compound	space group	functional	result
Ta₃CoTe	Pmmn, orthorhombic	r2SCAN+rVV10	heat of formation 0.17 eV per atom
indium triiodide (InI₃)	C2/m, monoclinic	optB86b-vdW	magnetization M 0.00 μB/atom